Compound & Symmetry & Theory & Remark & ΔH$_{mix}$ relative to La$_5$CoSn (P4/mmm) and La$_5$CoIn (P4/mmm) [meV per atom] \\
\hline
tetragonal La$_{10}$Co$_2$InSn & I4/mmm, No. 139 & SG4 & doubtful: the cell and its end members may not have kept one structure & -0.839 \\